Calculated properties

Q: What does r²SCAN give for Ba2(NO3)(OH)3 [P-62m]?
A: The net moment is 0.00 μB/atom.

Q: What does LDA give for hexagonal TaTe$_{2}$ [P6$_{3}$/mmc, #194]?
A: The energy of formation is -0.34 eV/atom.

Task: estimate the r²SCAN result for tetragonal MgTl$_{2}$ [I4/mmm, #139].
Answer: net moment 0.00 μB/atom

Task: estimate the r²SCAN result for tetragonal Zr$_{2}$Os [I4/mcm, #140].
Answer: density 10.05 g/cm³, energy above competing phases 21 meV/atom, cohesive energy 6.90 eV/atom and states at Fermi level 0.73 per eV per atom